Computed values

compound & system & functional & remark & result \\
\hline
Sc on Hf's site near the interface of amorphous HfO2 on amorphous SiO2 & 0.0 Å into the amorphous HfO2 from interface 2, at a site bonded to 7 O, Fermi level at the VBM of amorphous HfO2, against hcp Sc and hcp Hf & DFT (r2SCAN) & one site in one model; not checked against measurements & formation energy (q = -1) 2.36 eV \\
interstitial H in amorphous In-Zn oxide (In:Zn = 1:3) & mean over 6 sites with 2 In + 1 Zn around the hydroxyl's O, Fermi level at the conduction band minimum, against ½H2 & hybrid DFT (HSE06) & a learned potential made the glass; not checked against measurements & defect formation energy, q = +1 -0.75 eV \\
Ga on Hf's site near the interface of amorphous HfO2 on amorphous InGa3Zn2O8 & 0.5 Å into the amorphous HfO2 from interface 1, at a site bonded to 6 O, Fermi level at the VBM of amorphous InGa3Zn2O8, against α-Ga and hcp Hf & DFT (r2SCAN) & one site in one model; not converged with the cell's size; not checked against measurements & formation energy (q = -1) 7.74 eV \\
atomic H adsorbed on Mo(321) precovered with 7.2 CH3 per nm² & 1.11 nm² cell & RPBE//rev-vdW-DF2 & the same calculation in rev-vdW-DF2 missed its lab check on clean surfaces; the search may have missed a lower arrangement of the layer & formation energy relative to H$_{2}$(g) -0.58 eV; weakening of adsorption relative to the clean surface (positive if weaker) 0.11 eV \\
a Ge vacancy near the interface of HfO2/SiO2 on Si0.75Ge0.25(001) strained to Si & 7.3 Å into the Si0.75Ge0.25 from interface 4, the lower (001) face of Si0.75Ge0.25 against SiO2, at a site bonded to 1 Ge + 3 Si, Fermi level at the VBM of Si0.75Ge0.25, against Ge & DFT (r2SCAN) & one site in one model; a nearby site is lower; a lower state of another sort isn't counted; not checked against measurements & formation energy (q = +2) 3.85 eV \\
interstitial N$_{2}$ in amorphous Ga-Zn-O (Ga:Zn = 1:1) & void-adjacent site where it sits as molecular N$_{2}$ in charge state 0, one N bonded to Zn at 2.33 Å and the other to no metal, E$_{F}$ at the CBM, relative to N$_{2}$ gas & DD-PBE0 & a learned potential made the glass; not checked against measurements; without dispersion; one site in one model & defect formation energy, q = 0 1.12 eV \\
OOH on the (111) surface of rhodium precovered with 3.0 PF$_{3}$ species per nm² & A = 1.01 nm² & optB88-vdW//rev-vdW-DF2 & the same calculation in rev-vdW-DF2 missed its lab check on clean surfaces; an adsorbed state may be short-lived & formation energy referenced to gas-phase H$_{2}$O and H$_{2}$ 2.92 eV \\
O at an interstitial site in amorphous InGaZnO$_{4}$ formed by cooling at 270 K/ps & at a site where it rests at charge 0 as a peroxide ion, with O bonded to Zn at 2.00 Å, In at 2.09 Å, and O bonded to In at 2.12 Å, Zn at 2.27 Å, Zn at 2.32 Å, Fermi level at the conduction band minimum, against ½O2 & DFT (r2SCAN) & a learned potential made the glass; not checked against measurements, and a related check on crystals missed; one site in one model; includes a lasting rearrangement of the glass & defect formation energy, q = -2 -1.59 eV \\
CH$_{3}$N(CH$_{2}$)CH$_{2}$CH(CH$_{3}$)O adsorbed on Al/Cu-terminated θ-CuAl$_{2}$(101) & - & rev-vdW-DF2 & this method missed its lab check; the surface itself rearranges & E$_{form}$ using CH$_{4}$, NH$_{3}$, H$_{2}$O and H$_{2}$ gases as references 3.16 eV \\
CH$_{2}$CHCHCH/Ir(100) & - & r²SCAN+rVV10//rev-vdW-DF2 & the same calculation in rev-vdW-DF2 missed its lab check & formation energy referenced to gas-phase CH$_{4}$ and H$_{2}$ 2.26 eV \\
Sn substituting for Ga near the a-Al$_{2}$O$_{3}$/a-InGa$_{3}$Zn$_{2}$O$_{8}$ interface & 2.2 Å into the amorphous InGa3Zn2O8 from interface 1, at a site bonded to 4 O, Fermi level at the VBM of amorphous InGa3Zn2O8, against grey Sn and α-Ga & DFT (r2SCAN) & one site in one model; not checked against measurements & formation energy (q = +1) -0.66 eV \\
interstitial H near the interface of HfSiO4 on Si(001) & 0.2 Å into the amorphous HfSiO4 from interface 1, the upper (001) face of Si against HfSiO4, bonded to 1 Si at charge +1, bonded to 1 Si at charge -1, Fermi level at the VBM of Si, against H2 molecules & hybrid DFT (HSE06) & one site in one model; its rebonding leaves an atom further out short of a bond; not checked against measurements & formation energy (q = 0) 1.14 eV \\
hydrogen-occupied oxygen vacancy (one H) in a-In-Al-Zn-O, metal atomic ratio In:Al:Zn = 3:1:2 & mean across sites, E$_{F}$ at CBM, reservoirs ½O$_{2}$ and ½H$_{2}$ & DD-PBE0 & a learned potential made the glass; not checked against measurements; some of its traps are shallow in r2SCAN, and may ionise in a larger cell; at some sites another trap is over 1 eV lower & defect formation energy, q = -1 4.07 eV \\
HCO/NiAl(100) (Al-terminated) & - & optB88-vdW//rev-vdW-DF2 & the same calculation in rev-vdW-DF2 missed its lab check & formation energy relative to CH$_{4}$(g), H$_{2}$O(g) and H$_{2}$(g) -0.35 eV \\
Si vacancy near the SiO$_{2}$/4H-SiC(1-100) interface & 3.8 Å into the 4H-SiC from interface 2, at a site bonded to 4 C, Fermi level at the VBM of 4H-SiC, against Si & HISS & one site in one model; the defect moves or rebonds away from this site; not checked against measurements & formation energy (q = +2) 4.06 eV; formation energy (q = +1) 5.44 eV; formation energy (q = 0) 7.63 eV \\
adsorbed H atom on NH-precovered Ru(10-15), NH precoverage 8.9 × 10¹⁴ cm⁻² & A = 1.35 nm² & rev-vdW-DF2 & this method missed its lab check on clean surfaces & formation energy relative to H$_{2}$(g) -0.49 eV; weakening of adsorption relative to the clean surface (positive if weaker) 0.15 eV \\
vacant N site near the junction of Si$_{2}$N$_{2}$O with the (001) surface of Si & 2.4 Å deep in amorphous Si$_{2}$N$_{2}$O measured from interface 1, site bonded to 3 Si atoms, Fermi level at the VBM of Si, N$_{2}$ molecules as reservoir & HISS & one site in one model; not checked against measurements & formation energy (q = 0) 4.52 eV; formation energy (q = -1) 5.61 eV \\
Al(CH$_{3}$)/Ni$_{2}$Al$_{3}$(10-11) (Al-terminated) & - & r²SCAN+rVV10//rev-vdW-DF2 & the same calculation in rev-vdW-DF2 missed its lab check & E$_{f}$ [reference phases: Al(s), CH$_{4}$(g), H$_{2}$(g)] -0.01 eV \\
Si vacancy near the Al$_{2}$O$_{3}$/4H-SiC(0001) interface & 0.8 Å into the 4H-SiC from interface 1, the Si face, (0001), of 4H-SiC against Al2O3, at a site bonded to 3 C + 1 O, Fermi level at the VBM of 4H-SiC, against Si & HISS & one site in one model; the defect moves or rebonds away from this site; a broken-symmetry spin state; not checked against measurements & formation energy (q = 0) 8.70 eV \\
an O vacancy near the interface of amorphous Al2O3 on monolayer WSe2 & 4.9 Å into the amorphous Al2O3 from interface 2, at a site bonded to 3 Al, Fermi level at the VBM of monolayer WSe2, against O2 molecules & r²SCAN+rVV10 & one site in one model; not converged with the cell's size; a lower structure may be missing; not checked against measurements & formation energy (q = +2) 4.07 eV \\
H_i in a-In-Mg-Zn-O (In:Mg:Zn = 3:1:2) & mean over sites, Fermi level at the conduction band minimum, against ½H$_{2}$ & HSE06 (relaxed in HSE06) & a learned potential made the glass; not checked against measurements & defect formation energy, q = +1 -0.80 eV; ΔE$_{f}$ for q = -1, considering only hydridic H for q = -1 1.11 eV \\
Ti(cyclo[CCHCHCHCH])(N(CH3)2)3 adsorbed on Si/Ti-terminated C54-TiSi2(131) (axes a < b < c) & - & rev-vdW-DF2 & this method missed its lab check; an adsorbate's ring lies on the surface, and has nearly left its metal; some starts fell apart, so it may be short-lived & formation energy ΔE$_{f}$ with respect to solid titanium and gaseous CH$_{4}$, NH$_{3}$ and H$_{2}$ 6.88 eV \\
a Si vacancy near the interface of SiO2 on relaxed Si0.5Ge0.5(001) & 4.9 Å into the Si0.5Ge0.5 from interface 2, at a site bonded to 2 Ge + 2 Si, Fermi level at the VBM of Si0.5Ge0.5, against Si & DFT (r2SCAN) & one site in one model; a nearby site is lower; a lower state of another sort isn't counted; not checked against measurements & formation energy (q = -1) 3.04 eV \\
CH3N(CH)CHCH adsorbed on Co/Si-terminated CoSi2(110) & - & RPBE//rev-vdW-DF2 & the same calculation in rev-vdW-DF2 missed its lab check & formation energy relative to CH$_{4}$(g), NH$_{3}$(g) and H$_{2}$(g) 5.38 eV \\
SiH$_{2}$Cl adsorbed on Co/Si-terminated CoSi(100) precovered with 3.2 Me-amd per nm² & 1.56 nm² cell, Me-amd: N,N'-dimethylacetamidinate & r²SCAN+rVV10//rev-vdW-DF2 & the same calculation in rev-vdW-DF2 missed its lab check on clean surfaces; the layer has a lower arrangement that the search missed; the slab's lower magnetic state isn't used & formation energy relative to SiH$_{4}$(g), HCl(g) and H$_{2}$(g) -1.71 eV \\
interstitial O$_{2}$ in amorphous In-Ga-O (In:Ga = 3:1) & adjacent to a void, where the charge 0 state is a triplet O$_{2}$ molecule with no metal bound to either O, Fermi energy at the conduction band edge, relative to gaseous O$_{2}$ & HISS & a learned potential made the glass; not checked against measurements, and a related check on crystals missed; without dispersion; one site in one model & defect formation energy, q = 0 1.51 eV; defect formation energy, q = -1 0.57 eV; defect formation energy, q = -2 -0.03 eV \\
aluminum vacancy near the Al$_{2}$O$_{3}$/Al$_{0.25}$Ga$_{0.75}$N(0001) interface & 4.1 Å into the Al0.25Ga0.75N from interface 2, the N face, (000-1), of Al0.25Ga0.75N against Al2O3, at a site bonded to 4 N, Fermi level at the VBM of Al0.25Ga0.75N, against fcc Al & HISS & one site in one model; a broken-symmetry spin state; a hybrid's energy for a metal is a doubtful reference; not checked against measurements & formation energy (q = +1) 8.43 eV \\
interstitial O near the interface of GeO2 on Ge(001) & 1.2 Å into the Ge from interface 1, bonded to 2 Ge at charge 0, bonded to 2 Ge at charge -2, Fermi level at the VBM of Ge, against O2 molecules & hybrid DFT (HSE06) & one site in one model; its rebonding leaves an atom further out short of a bond; its depth differs with its charge; not checked against measurements & formation energy (q = -1) -0.52 eV \\
interstitial-type O defect near the boundary of a SiO$_{2}$ layer on Si$_{3}$N$_{4}$ & 1.5 Å into a-Si$_{3}$N$_{4}$ from interface 2, 3 Si neighbours at q = +2, 2 Si neighbours at q = -2, E$_{F}$ = E$_{VBM}$(a-Si$_{3}$N$_{4}$), vs. O$_{2}$ molecules & HISS & one site in one model; the defect moves or rebonds away from this site; its depth differs with its charge; not checked against measurements & formation energy (q = -1) 2.93 eV; formation energy (q = -2) 4.89 eV \\
H adsorbed as a single atom on IrAl(110) with Al/Ir termination and 2.9 PF$_{3}$ units per nm² preadsorbed & A = 1.02 nm² & RPBE//rev-vdW-DF2 & the same calculation in rev-vdW-DF2 missed its lab check on clean surfaces & formation energy relative to H$_{2}$(g) -0.52 eV; weakening of adsorption relative to the clean surface (positive if weaker) 0.00 eV \\
interstitial O near the interface of amorphous Al2O3 on monolayer MoS2 & 0.2 Å into the monolayer MoS2 from interface 1, bonded to 1 S at charge 0, bonded to 1 Al + 1 S at charge -2, Fermi level at the VBM of monolayer MoS2, against O2 molecules & HISS & one site in one model; includes a wider rearrangement of the stack; the defect moves or rebonds away from this site; not converged with the cell's size; not checked against measurements & formation energy (q = 0) -0.57 eV \\
V_Ge near the Al$_{2}$O$_{3}$/Ge(001) interface & interface 1 (upper (001) face of Ge, against Al$_{2}$O$_{3}$), 7.6 Å into the Ge, site coordinated by 4 Ge, E$_{F}$ at VBM of Ge, Ge reference & HISS & one site in one model; includes a wider rearrangement of the stack; a nearby site is lower; a lower state of another sort isn't counted; not checked against measurements & formation energy (q = -4) 5.92 eV \\